Simulation summary

formula & symmetry & system & method & remark & result \\
\hline
BaCu2P2 & I4/mmm & - & DFT-r2SCAN & - & atomic volume 19.3 Å³/atom \\
ordered KPbAs0.5Sb0.5 & P3m1 & - & MACE-MPA-0 (machine-learned potential) & - & atomic volume 37.0 Å³/atom \\
AuGa2RhSr & P4/nmm & - & DFT-HSE06 & - & N(E) within ~0.4 eV of EF 0.325 states/eV per atom \\
SrLaGa2 & P-1 & neutral Ga-on-La antisite, 32-atom cell & DFT-r2SCAN & - & N(E) within ~0.4 eV of EF 0.629 states/eV per atom \\
ordered Si0.5Sn0.5 & Pnnm & (010) slab, film thickness: 12.7 Å, termination: H & DFT-HSE06 & - & electron affinity (EA) 3.33 eV \\
CdSb2Sr2 & Cmc2_1 & (100) slab, 4.7 Å slab & HISS & - & calculated smallest direct gap 1.096 eV \\
HfZrTiPd2Ni2As4 & Pm & - & DFT-r2SCAN & - & calculated energy band gap 0.00 eV \\
ε-indium monoselenide & P-6m2 & Te_Se center (site 1 of 2), 1/16 substitution & r2SCAN+D3(BJ) & - & unit cell dimension a 4.041 Å; unit-cell parameter c 16.99 Å; ⟨dNN⟩ (dopant site, 3-fold coordination) 2.801 Å; relative change in volume per atom 1.542 % \\
NaRbS2Zn & C2/c & - & DFT-r2SCAN & - & me* 0.29 mₑ \\
LaZnSi & P63/mmc & neutral C interstitial, 36-atom cell & r2SCAN+SOC & - & N(E) within ~0.4 eV of EF 0.468 states/eV per atom \\
VNiGe & Pnma & - & DFT-HSE06 & - & calculated energy band gap 0.00 eV \\
AsB2P & I-42d & (110) slab, 8.2 Å slab & DFT-r2SCAN & - & calculated smallest direct gap 1.010 eV \\
Rh2Si & Pnma & (100) surface, 8.0 Å film & DFT-PBEsol & - & specific surface energy 2.53 J/m² \\
Nb3Te & Pm-3n & - & OFR2 & - & N(E) within ~0.4 eV of EF 0.517 states/eV per atom \\
tin arsenide & R3m & ultrathin sheet, 1-layer-thick film & HSE06+D3(BJ) & - & electron affinity (EA) 3.90 eV \\
Rb5Cl4I & C2/m & (100) surface, 6.8 Å film & DFT-HSE06 & - & calculated energy band gap 4.21 eV \\
PtPu & Cmcm & (001) slab, 17.0 Å slab & DFT (LDA) & - & N(E) within ~0.2 eV of EF 4.136 states/eV per atom; spin polarisation near the Fermi level 88.08 %; largest on-site spin moment 4.983 μ_B \\
A15 AuTa3 & - & Mg_Au center, 1/8 substitution & DFT-PBEsol & - & energy of substitution 1.20 eV \\
Br4F2Rb2Ta & C2/m & (110) slab, 11.9 Å slab & DFT-HSE06 & - & calculated energy band gap 0.00 eV \\
Hf2Ni2Sn & P42/mnm & - & DFT-HSE06 & - & N(E) within ~0.4 eV of EF 0.315 states/eV per atom \\
Al3IrNb2 & - & (10-10) surface slab, about 9 Å thick, orientation given in the ordered crystal's axes, with gallium in place of the outermost aluminum & DFT-HSE06 & - & calculated energy band gap 0.00 eV \\
Ag3IrY4 & P4/mmm & (110) slab, 4.9 Å slab & DFT-HSE06 & - & N(E) within ~0.2 eV of EF 0.604 states/eV per atom \\
ClSSc & Pmmn & Zr_Sc center, 1/8 substitution & MS-B86bl & doubtful: it includes the strain energy of another functional's geometry & energy of substitution 1.66 eV \\
double perovskite Sr2AlTaO6 & Fm-3m & Ga substituting for Al, 1 in 4 & DFT-HSE06 & doubtful: it includes the strain energy of another functional's geometry & energy of substitution 3.25 eV \\